Simulation summary

Interstitial O in wurtzite GaN in P63mc (charge -1, spin 1/2, about Cs symmetry, nucleus: Ga with 1 O at 1.80 Å and 3 N at 1.93 to 1.94 Å, 3.13 Å from the atom with the most spin) was studied in DD-PBE0 on HSE06 geometries (remark: this charge is never the stable one; the isotropic part lacks core polarization), where its gallium-69 contact hyperfine constant equals -32.5 MHz and its ⁶⁹Ga anisotropic hyperfine parameter b (A∥ = a + 2b) equals -1.39 MHz.